Simulation summary

At the r²SCAN level, Ca₂YMgO (P4/mmm) shows a reflectance at 450 nm of 50 %, a reflectance at 550 nm of 48 %, a reflectance at 633 nm of 46 % and a reflectance at 650 nm of 45 %.

At the r²SCAN level, Ca₃Fe₄P₄ (I4̄3m) shows a magnetic moment of 0.00 Bohr magnetons per atom.